Computed values

[DFT-r2SCAN] Ni3Se4 (space group Fd-3m): enthalpy of formation = -0.37 eV/atom
[DFT-r2SCAN] B2SO6 (space group P2_1/c), (001) surface plane: surface energy σ = 0.12 J/m2